cubic Laves phase Pd2Sr (Fd-3m) was studied in r²SCAN, where its shortest Pd–Pd distance equals 2.78 Å and its nearest-neighbour bond length d(Sr–Pd) equals 3.26 Å.